Within r2SCAN+rVV10, the Nb$_{2}$S (001) surface (P4/nmm, no. 129) is found to have a surface energy σ of 0.3 J/m^2. LaSm$_{3}$Fe$_{4}$O$_{12}$ (Pm, no. 6) was studied in r2SCAN+U, where its incompressibility equals 186 GPa.